Compound, Case, Theory, Remark, Result
an In vacancy near the interface of HfO2 on In-terminated InAs(001), "1.0 Å into the InAs from interface 2, the lower cation-terminated (001) face of InAs against HfO2, at a site bonded to 2 As + 2 O", HSE06 hybrid DFT, one site in one model; the defect moves or rebonds away from this site; this method missed its lab check, isotropic In-115 hyperfine coupling of the atom with the most spin (charge state 0) 2909.1 MHz
In_P near the Al2O3/InP(001) interface with In termination of the InP, "1.1 Å into the InP from interface 2, the lower cation-terminated (001) face of InP against Al2O3, at a site bonded to 4 In", HSE06 hybrid DFT, one site in one model; this method missed its lab check, isotropic In-115 hyperfine coupling of the atom with the most spin (charge state +3) 2517.5 MHz